Task: estimate the DFT-r2SCAN result for RaTi(AsO4)2 (C2/m).
Answer: hole effective mass along [010] 1.5 m₀, hole effective mass at 13° from [10−1] 2.5 m₀ and hole effective mass at 10° from [101] 26 m₀

Task: estimate the r²SCAN+U result for triclinic Mn3CrSn2P6O24 (P1, no. 1).
Answer: hole effective mass at 3° from [01−1] 8.9 m₀ and m* of holes at 3° from the a-axis 31 m₀

Q: What does DFT-r2SCAN give for orthorhombic Y4O4S3 (Amm2, no. 38)?
A: The hole effective mass along [010] is 0.45 m₀, the effective hole mass parallel to a is 1.6 m₀ and the hole effective mass along the c axis is 3.4 m₀.

Task: estimate the DFT-r2SCAN result for monoclinic PuPbO5 (C2/c, no. 15).
Answer: hole effective mass along [010] 1.5 m₀, effective mass of holes normal to the (100) plane 3.6 m₀ and hole effective mass along the c axis 6.7 m₀

Q: What does r²SCAN+U give for rhombohedral NiCsP3O9 (R3, no. 146)?
A: The valence-band hole effective mass within the ab plane is 20 m₀ and the hole effective mass along the c axis is 14 m₀.

Q: What does r²SCAN+rVV10 give for C6H4BF3O2 (P-1)?
A: The effective mass of holes at 4° to the bc-plane normal is 0.99 m₀ and the effective hole mass along a direction 3 degrees from the crystallographic b axis is 3.6 m₀.

Task: estimate the r²SCAN+rVV10 result for rhombohedral ordered InSe0.5S0.5 (R3m, no. 160).
Answer: valence-band hole effective mass within the ab plane 1.9 m₀ and hole effective mass along the c axis 0.13 m₀

Q: What does DFT-r2SCAN give for trigonal InZnBiF6 (P312, no. 149)?
A: The valence-band hole effective mass within the ab plane is 2.6 m₀ and the hole effective mass along the c axis is 1.6 m₀.